{"compound": "Mg4NiCu2", "space_group": "No. 166", "system": "neutral Mg(Ni), 28-atom cell", "method": "PBEsol", "DOS within ~0.4 eV of EF [states/eV per atom]": 0.361}
{"compound": "Ca2PtGe2", "space_group": "No. 12", "system": "Sn(Ge) (4-fold site), 1 in 12", "method": "HISS", "DOS within ~0.4 eV of EF [states/eV per atom]": 0.304}
{"compound": "Ni7Ag2", "space_group": "No. 162", "system": "neutral V(Ni) (next to 6 Ag and 6 Ni), 27-atom cell", "method": "r²SCAN", "DOS within ~0.4 eV of EF [states/eV per atom]": 1.083, "electron spin polarization in an energy window around EF [%]": -69.51, "highest spin moment of any atom [μ_B]": 0.736}
{"compound": "PdF2-type CoF2", "system": "neutral V(Co), 24-atom cell", "method": "BLYP", "remark": "not the ground state", "DOS within ~0.4 eV of EF [states/eV per atom]": 0.892, "electron spin polarization in an energy window around EF [%]": -96.68, "net spin magnetisation per cell [μ_B]": 23, "highest spin moment of any atom [μ_B]": 2.836}
{"compound": "Ta2NbV3N6", "space_group": "No. 174", "system": "neutral antisite vanadium on the Ta sublattice (site 2 of 2), 36-atom cell", "method": "PBEsol", "DOS within ~0.4 eV of EF [states/eV per atom]": 0.300}
{"compound": "La2Pt3InGe4", "space_group": "No. 115", "system": "neutral V(Ge) (site 3 of 3), 30-atom cell", "method": "SG4", "DOS within ~0.4 eV of EF [states/eV per atom]": 0.419}
{"compound": "Mg3Zn2Sn", "space_group": "No. 123", "system": "neutral V(Zn), 54-atom cell", "method": "HSE06", "remark": "doubtful", "DOS within ~0.4 eV of EF [states/eV per atom]": 0.284}
{"compound": "ZrIr2In", "space_group": "No. 123", "system": "neutral V(Zr), 32-atom cell", "method": "HSE06", "DOS within ~0.4 eV of EF [states/eV per atom]": 0.294}
{"compound": "Zr6GaAl", "space_group": "No. 187", "method": "PBEsol", "DOS within ~0.4 eV of EF [states/eV per atom]": 0.881}
{"compound": "NbRh", "space_group": "No. 10", "system": "Hf(Nb) (site 1 of 2), 1 in 12", "method": "PBEsol", "DOS within ~0.4 eV of EF [states/eV per atom]": 0.874}
{"compound": "Ca2Pt4AuSn3", "space_group": "No. 21", "method": "HISS", "DOS within ~0.4 eV of EF [states/eV per atom]": 0.319}
{"compound": "Zr6FeSn2", "space_group": "No. 189", "method": "HSE06", "DOS within ~0.4 eV of EF [states/eV per atom]": 0.778}
{"compound": "Nb6WIr", "space_group": "No. 38", "system": "Ti(Nb) (site 1 of 4), 1 in 24", "method": "HSE06", "DOS within ~0.4 eV of EF [states/eV per atom]": 0.597}
{"compound": "CaLaAg4Si4", "space_group": "No. 123", "method": "LDA", "DOS within ~0.4 eV of EF [states/eV per atom]": 0.266}
{"compound": "Ni2CuIn", "space_group": "No. 119", "system": "neutral V(Ni) (site 2 of 2), 32-atom cell", "method": "OFR2", "DOS within ~0.4 eV of EF [states/eV per atom]": 0.740}
{"compound": "MgLa2Au3Ga4", "space_group": "No. 115", "system": "neutral C(i), 30-atom cell", "method": "PBEsol", "DOS within ~0.4 eV of EF [states/eV per atom]": 0.443}
{"compound": "BaLaAl2O6", "space_group": "Fm-3m", "system": "neutral O vacancy, 40-atom cell", "method": "HSE06", "DOS within ~0.4 eV of EF [states/eV per atom]": 0.417}
{"compound": "La3IrPt2", "space_group": "No. 12", "system": "Zn(Pt) (site 1 of 2), 1 in 12", "method": "PBEsol", "DOS within ~0.4 eV of EF [states/eV per atom]": 0.622}
{"compound": "LaPdZn11", "space_group": "No. 2", "system": "In(Zn) (next to 1 Pd and 9 Zn), 1 in 22", "method": "r²SCAN", "DOS within ~0.4 eV of EF [states/eV per atom]": 0.301}
{"compound": "Mg2RhAu", "space_group": "No. 225", "system": "Mn(Rh), 1 in 8", "method": "WC", "DOS within ~0.4 eV of EF [states/eV per atom]": 0.431, "electron spin polarization in an energy window around EF [%]": -5.82, "net spin magnetisation per cell [μ_B]": 4.026, "highest spin moment of any atom [μ_B]": 3.857}
{"compound": "V3Mo3B4", "space_group": "No. 5", "system": "Zr(V) (12-fold site), 1 in 9", "method": "PBEsol", "DOS within ~0.4 eV of EF [states/eV per atom]": 0.449}
{"compound": "Ti2Rh4NiPd", "space_group": "Cmmm", "method": "BEEF-vdW", "DOS within ~0.4 eV of EF [states/eV per atom]": 0.923}
{"compound": "Cu3AsTe4", "space_group": "Pmn21", "method": "BEEF-vdW", "DOS within ~0.4 eV of EF [states/eV per atom]": 0.443}
{"compound": "Mg10Zn3Ga3", "space_group": "No. 189", "system": "Sn(Mg) (next to 3 Ga, 2 Mg and 3 Zn), 1 in 20", "method": "r²SCAN+rVV10", "remark": "doubtful", "DOS within ~0.4 eV of EF [states/eV per atom]": 0.314}